| formula | symmetry | case | theory | D(E) averaged from about 0.2 eV below to about 0.2 eV above EF [states/eV per atom] |
|---|---|---|---|---|
| Pd5S2 | C2/c | (001) surface, 10.7 Å film | PBEsol | 0.434 |